GaN, defect pair of Be replacing Ga and In replacing Ga, charge 0, spin 1/2, about C1 symmetry, nucleus: Ga with 4 N at 1.93 to 1.95 Å, 1.94 Å from the atom with the most spin by DD-PBE0 on HSE06 geometries → CQ(⁶⁹Ga) 14.0 MHz, net spin within the atom's Voronoi cell -0.005 electrons